Within PBEsol on r2SCAN+rVV10 geometries, a (001) superlattice of perovskite SrTiO3 and SrHfO3 (2 and 2 cation planes in turn, stress-free, space group Pmc21, pseudocubic axes a ≤ b) (remark: not checked against measurements) is found to have a mean Born effective charge of Hf along a of 5.77 e, a mean Born effective charge of Hf along b of 5.77 e, a mean Born effective charge of Hf along c of 6.43 e, a mean Born effective charge of O along a of -2.79 e, a mean Born effective charge of O along b of -2.79 e and a mean Born effective charge of O along c of -2.90 e.